formula	space group	functional	V/N [Å³/atom]
SnFeNi$_{2}$O$_{6}$	R3, No. 146	r2SCAN+U	10
IrNb$_{3}$N	Cmcm, No. 63	r²SCAN	15